Calculated properties

## gallium arsenide (GaAs), point defect Hf_{Ga}
DD-RSH-CAM results
remark: spin-orbit coupling matters here, and is left out; less sure for a partly filled d or f shell; this method missed its lab check
transition level ε(+/0) measured from the VBM: 1.33 eV
transition level ε(+/0) measured down from the CBM: 0.24 eV

## the reaction CCN* → CN* + C* on Ru(10-15)
r2SCAN+rVV10//rev-vdW-DF2 results
remark: not checked against measurements
reaction energy at infinite separation of the adsorbed species: -0.79 eV